Computed values

Co5Fe (space group Cmmm) was studied in PBEsol+DMFT, where its calculated bandgap energy equals 0.0 eV.
Within LDA, ZrTe5 (space group Cmcm) (+1.5% uniaxial strain along [001]) is found to have a mean atomic volume of 32 Å^3/atom.
Within r2SCAN, CoNb (space group Pmma) is found to have an average DOS within approximately ±0.2 eV of the Fermi level of 0.948 states/eV per atom and an average electron speed at the Fermi level of 3.383 10⁵ m/s.
LaMoN3 (space group P21/m) (+2% (001) biaxial strain, out-of-plane dimension fixed) was studied in HSE06, where its calculated minimum direct band gap equals 2.327 eV.
Within PBEsol, rhombohedral BiAlO3 (space group R3c) (+1.2% uniaxial strain along [11-20]) is found to have a calculated bandgap energy of 2.7 eV.
Within MACE-MPA-0 (machine-learned potential), MoCo2NiSi5 (space group Cm) is found to have an enthalpy of formation of -0.3 eV atom⁻¹.
GeK2MgS4 (space group I-42m) was studied in B1WC, where its calculated bandgap energy equals 4.1 eV.
B2O6PbSr (space group R-3) was studied in r2SCAN+D3(BJ) (remark: doubtful: it includes the strain energy of another functional's geometry), where its enthalpy of formation equals -2.4 eV atom⁻¹.
S5TaTeZr2 (space group Cm) (+1% (001) biaxial strain, out-of-plane dimension fixed) was studied in r2SCAN+D3(BJ), where its average DOS within approximately ±0.2 eV of the Fermi level equals 0.385 states/eV per atom, its total energy per atom referenced to zero strain equals 2.170 meV atom⁻¹ and its mean in-plane stress (negative in compression) equals 1.478 GPa.
Within HSE06, BaPuO3 (barium plutonate) (space group Pm-3m) (remark: doubtful) is found to have a calculated bandgap energy of 2.5 eV.
Within r2SCAN, SnPtS2Te2 (space group Imm2) (+1% uniaxial strain along [010]) is found to have a longest Sn–neighbour distance in the first coordination sphere of 2.926 Å and a mean transverse normal strain of -0.243 %.
Ba4Bi3LiO12 (space group Im-3m) was studied in SevenNet-0 (machine-learned potential), where its mean atomic volume equals 16 Å^3/atom.
Within rVV10, Al3Cu4 (space group I4/mmm) is found to have an average DOS within approximately ±0.2 eV of the Fermi level of 0.201 states/eV per atom.
V7Ru (space group I4/mmm) was studied in MACE-MPA-0 (machine-learned potential), where its enthalpy of formation equals -0.2 eV atom⁻¹.
FeMn3Pd4 (space group P2/m) (+1% (001) biaxial strain) was studied in PBEsol, where its mean atomic volume equals 14 Å^3/atom.
Within PBEsol, Ba2O9SrTi3 (space group Cm) ([001], [100] shear strain component = +4.5%) (remark: doubtful) is found to have a direction-averaged hole mass mh (harmonic mean) of 1.300 m0.